r2SCAN on r2SCAN+rVV10 geometries gives a surface N atom (bonded to 2 H and Al, and to Hf of the adsorbate; donating an H bond to N; 0.1 Å above the adsorbate-free surface's top heavy atom) beside the adsorbed product of the step N-H* + Hf(NMe2)4 → N-Hf(NMe2)3* + HNMe2 on AlN(10-10), with one NH2 on each top Al and one H on each top N (coverage 1.08 per nm²) (remark: the product may have lower forms) a Bader charge of N (ground state) of -1.60 e and a Bader charge of N (with the core hole, counting its charge) of -1.41 e.
r2SCAN on r2SCAN+rVV10 geometries predicts that a surface N atom (bonded to 2 H and Si, and to In of the adsorbate; donating an H bond to N; level with the adsorbate-free surface's top heavy atom; one of 2 alike) beside the adsorbed product of the step N-InMe2* + NH3 → N-InMe(NH2)* + CH4 (earlier: InMe3 binds at N-H and loses Me as CH4) on β-Si3N4(0001) (6.0 NH2/nm², 6.0 NH/nm²) (coverage = 0.67/nm2) (remark: the product may have lower forms) has a Bader charge of N (ground state) of -1.59 e, a Bader charge of N (with the core hole, counting its charge) of -1.42 e and a range of the initial-state N 1s shifts over the like atoms (highest less lowest) of 0.17 eV.
r2SCAN gives a Ga interstitial (Ga_i) in gallium nitride (GaN) (charge +1, atom: N with 5 Ga at 2.01 to 2.10 Å, 2.1 Å from the defect) a Bader charge of N (ground state) of -1.64 e and a change in the Bader charge of N (from the perfect crystal) of -0.03 e.
r2SCAN on r2SCAN+rVV10 geometries predicts that an N atom (in a molecule with no bond to the surface; bonded to 2 C and Hf; accepting an H bond from O; one of 3 alike) of intact adsorbed HfCp(NMe2)3 on OH-terminated α-cristobalite SiO2(101) bearing 4.9 single Si–OH groups per square nanometer (coverage = 0.61/nm2) has a Bader charge of N (ground state) of -1.29 e, a Bader charge of N (with the core hole, counting its charge) of -1.19 e, an adsorbate's gain of Bader electrons with the core hole (which overstates the charge transfer) of 0.11 and a range of the initial-state N 1s shifts over the like atoms (highest less lowest) of 0.25 eV.
r2SCAN on r2SCAN+rVV10 geometries predicts that an N atom (bonded to 2 C and Ti, and to Ru of the surface; one of 3 alike) of intact adsorbed Ti(NMe2)4 on bare Ru(0001) (coverage 0.99 per nm²) has a Bader charge of N (ground state) of -1.18 e, a Bader charge of N (with the core hole, counting its charge) of -1.18 e, an adsorbate's gain of Bader electrons with the core hole (which overstates the charge transfer) of 0.69 and a range of the initial-state N 1s shifts over the like atoms (highest less lowest) of 0.09 eV.
r2SCAN on r2SCAN+rVV10 geometries predicts that an N atom (bonded to 2 C and Hf; one of 2 alike) of intact adsorbed Hf(NMe2)4 on hydroxylated m-HfO2(-111) with terminal and bridging OH coverages of 2.3 and 2.3 nm⁻² (coverage = 0.76/nm2) (remark: at best metastable, as a reacted form is lower) has a Bader charge of N (ground state) of -1.28 e, a Bader charge of N (with the core hole, counting its charge) of -1.20 e, an adsorbate's gain of Bader electrons with the core hole (which overstates the charge transfer) of 0.20 and a range of the initial-state N 1s shifts over the like atoms (highest less lowest) of 0.26 eV.
r2SCAN gives P on Si's site in Si2N2O (Cmc21) (charge -1, atom: N with 2 Si at 1.73 to 1.74 Å and 1 P at 1.76 Å, 1.7 Å from the defect) a Bader charge of N (ground state) of -2.21 e and a change in the Bader charge of N (from the perfect crystal) of 0.10 e.
r2SCAN on r2SCAN+rVV10 geometries gives an N atom (bonded to 2 C and Si, and to Al of the surface) of intact adsorbed SiH3(NEt2) on a-Al2O3 with OH coverage of 7.2 nm⁻² (coverage = 0.90/nm2) (remark: one small patch, and a learned potential made the glass; the surface is metastable, as it has a lower form) a Bader charge of N (ground state) of -1.54 e, a Bader charge of N (with the core hole, counting its charge) of -1.35 e and an adsorbate's gain of Bader electrons with the core hole (which overstates the charge transfer) of 0.12.
r2SCAN on r2SCAN+rVV10 geometries predicts that an N atom (in C5H15N2Si; bonded to 2 C and Si, and to Mo of the surface) of reacted SiMe2(NMe2)2 (split into C5H15N2Si (on Mo) and CH3 (on Mo)) on bare Mo(110) surface (coverage = 0.89/nm2) (remark: other products may be lower) has a Bader charge of N (ground state) of -1.47 e, a Bader charge of N (with the core hole, counting its charge) of -1.32 e and an adsorbate's gain of Bader electrons with the core hole (which overstates the charge transfer) of 0.58.
r2SCAN on r2SCAN+rVV10 geometries predicts that an N atom (bonded to 2 C and Ta, and to Si of the surface; N-C 1.48 Å, N-Ta 2.47 Å, N-surface Si 1.89 Å) of intact adsorbed Ta(NMe2)5 on clean Si(100)-p(2×2) with buckled dimers (coverage = 0.85/nm2) (remark: partly dissociated, with a bond stretched by over 18%; at best metastable, as a reacted form is lower) has a Bader charge of N (ground state) of -1.46 e, a Bader charge of N (with the core hole, counting its charge) of -1.32 e and an adsorbate's gain of Bader electrons with the core hole (which overstates the charge transfer) of 0.22.